alpha-quartz O$_2$Si, (C$_\text{Si}$–Mg$_\text{Si}$) defect complex, ground-state structure at each charge state q / r2SCAN (remark: not checked against measurements) / relaxation volume (charge -1, Fermi level at the valence band top) 12.9 Å³ / relaxation volume (charge -1, Fermi level at the conduction band bottom) -2.0 Å³
amorphous gallium zinc oxide with an atomic Ga:Zn ratio of 5:1, O atom (bonded to 2 Ga and 1 Zn; 3.82 Å from the defect) at interstitial H (charge +1; as a hydroxyl; nearest metals Ga at 2.5 Å, Ga at 2.5 Å, Ga at 2.8 Å, Zn at 3.1 Å and Zn at 3.3 Å) / r2SCAN (remark: such values missed their lab check; a learned potential made the glass) / quadrupole coupling C_Q of ¹⁷O 3.67 MHz / field-gradient asymmetry η 0.65
HfO$_2$ (Pca2$_1$, no. 29), (Ti$_\text{Hf}$–Y$_\text{Hf}$) defect complex, charge 0, spin 1/2, about C1 symmetry, nucleus: Hf with 7 O at 2.08 to 2.20 Å, 2.13 Å from the atom with the most spin / PBEsol on HSE06 geometries (remark: a lower, rearranged state exists; the electron may be partly the host's own) / net spin on the atom (in its Voronoi cell) -0.006 electrons
AlGaSb$_2$ (P$\bar{4}$m2, no. 115), Re$_\text{Al}$ center, atomically ordered alloy / DD-RSH-CAM (remark: a charge may not be stable) / lowest stable charge -1 e